DFT results

compound; case; functional; remark; result
180° domain wall on (010) in polar orthorhombic (Pca21) HfO₂; Pbca-like wall (tetragonal pattern reversed, polar layers in register), +2% biaxial strain across the polar axis; r2SCAN; not checked against measurements; "wall energy 27.7 mJ/m²; barrier for the whole wall to move one step (with oxygen staying in its cation tetrahedron) 663.7 mJ/m²; change in polarization across the wall (with oxygen staying in its cation tetrahedron) 87.5 μC/cm²"
180° domain wall on (010) in polar orthorhombic (Pca21) ZrO₂; with the tetragonal pattern reversed and the polar layers in register, which is locally Pbca, strained across the polar axis by 0% along a and +1.5% along b; r2SCAN+rVV10; not checked against measurements; "wall energy -7.2 mJ/m²; barrier for the whole wall to move one step (with oxygen staying in its cation tetrahedron) 483.1 mJ/m²; field that removes the barrier for the whole wall to move at 0 K (with oxygen staying in its cation tetrahedron) 28 MV/cm; change in polarization across the wall (with oxygen staying in its cation tetrahedron) 102.3 μC/cm²; expansion across the wall -3 pm"
180° DW on (112̄0) in wurtzite-type ZnSe; armchair inversion domain boundary, -3% biaxial strain perpendicular to the c axis; r2SCAN; not checked against measurements; "wall energy 202.7 mJ/m²; barrier for the whole wall to move one step 147.3 mJ/m²; change in polarization across the wall 124.2 μC/cm²"
the 180° domain wall on (21-30) in wurtzite SiC; an IDB* with a kink every 2½ cells, whose step moves those kinks; LDA on r2SCAN+rVV10 geometries; not checked against measurements; "wall energy 557 mJ/m²; barrier for the whole wall to move one step 366.2 mJ/m²"
the 180° domain wall on (100) in polar orthorhombic (Pca21) Hf0.5Zr0.5O2; with the tetragonal pattern kept and the polar layers in register, cations ordered in planes that alternate along c, at -2% biaxial strain across the polar axis; LDA on r2SCAN+rVV10 geometries; "not checked against measurements; the cell's two walls differ"; "wall energy 267.7 mJ/m²; barrier for the whole wall to move one step (with oxygen staying in its cation tetrahedron) 80.1 mJ/m²"
180° DW on (101̄0) in wurtzite-type GaN; IDB* zigzag inversion domain boundary, -1% biaxial strain perpendicular to the c axis; LDA on r2SCAN+rVV10 geometries; not checked against measurements; "wall energy 370.4 mJ/m²; barrier for the whole wall to move one step 617.0 mJ/m²"
180° DW on (112̄0) in wurtzite-type BN; polarity boundary, armchair orientation; HSE06 on r2SCAN+rVV10 geometries; not checked against measurements; "wall energy 944.4 mJ/m²; barrier for the whole wall to move one step 1012.5 mJ/m²"
180° domain wall on (010) in polar orthorhombic (Pca21) Zr₀.₇₅Hf₀.₂₅O₂; with the tetragonal pattern reversed and the polar layers in register, which is locally Pbca, cations ordered with one Hf in each 12-atom cell; PBEsol; not checked against measurements; "wall energy -20.4 mJ/m²; barrier for the whole wall to move one step (with oxygen crossing the cation plane) 209.9 mJ/m²; change in polarization across the wall (with oxygen crossing the cation plane) 133.2 μC/cm²"
180° domain wall on (010) in polar orthorhombic (Pca21) Zr₀.₉₂₉Ce₀.₀₇₁O₂; opposite tetragonal pattern on the two sides, polar layers in registry, local Pbca structure, one random alloy configuration, 168-site supercell; PBEsol on r2SCAN+rVV10 geometries; not checked against measurements; "wall energy -18 mJ/m²; mean barrier for the wall to move one step, held flat (with oxygen crossing the cation plane) 214 mJ/m²"
180° domain wall on (010) in polar orthorhombic (Pca21) Hf₀.₉₂₉La₀.₀₃₆Ta₀.₀₃₆O₂; opposite tetragonal pattern on the two sides, polar layers in registry, local Pbca structure, one random alloy configuration, 168-site supercell; LDA on r2SCAN+rVV10 geometries; not checked against measurements; wall energy -59 mJ/m²
the 180° domain wall on (10-10) in wurtzite Al0.917In0.083N; the zigzag inversion boundary IDB*, one random arrangement of 216 sites; r2SCAN on r2SCAN+rVV10 geometries; not checked against measurements; "wall energy 234 mJ/m²; mean barrier for the wall to move one step, held flat 583 mJ/m²"
180° DW on (101̄0) in wurtzite-type Al₀.₇₅₀Lu₀.₂₅₀N; IDB* zigzag inversion boundary, a single random decoration of 216 lattice sites; LDA on r2SCAN+rVV10 geometries; not checked against measurements; "wall energy 150 mJ/m²; mean barrier for the wall to move one step, held flat 388 mJ/m²"
180° domain wall on (010) in polar orthorhombic (Pca21) Hf₀.₇₅Zr₀.₂₅O₂; with the tetragonal pattern kept and the polar layers shifted by half a cell, cations ordered with one Zr in each 12-atom cell; r2SCAN+rVV10; "not checked against measurements; the cell's two walls differ"; "wall energy 373.1 mJ/m²; barrier for the whole wall to move one step (with oxygen staying in its cation tetrahedron) 96.3 mJ/m²; field that removes the barrier for the whole wall to move at 0 K (with oxygen staying in its cation tetrahedron) 4.5 MV/cm"
the 180° domain wall on (10-10) in wurtzite ZnS; the zigzag inversion boundary IDB*, at -2% biaxial strain across the polar axis; r2SCAN; not checked against measurements; "wall energy 180.7 mJ/m²; barrier for the whole wall to move one step 284.4 mJ/m²; change in polarization across the wall 134.4 μC/cm²"
180° DW on (112̄0) in wurtzite-type Zn₀.₈₃₃Cd₀.₁₆₇O; armchair IDB, one random alloy configuration, 240 sites; r2SCAN+rVV10; not checked against measurements; "wall energy 195 mJ/m²; mean barrier for the wall to move one step, held flat 133 mJ/m²"
the 180° domain wall on (11-20) in wurtzite AlN; the armchair inversion boundary, at +1% biaxial strain across the polar axis; r2SCAN; not checked against measurements; "wall energy 270.6 mJ/m²; barrier for the whole wall to move one step 276.3 mJ/m²; change in polarization across the wall 260.1 μC/cm²"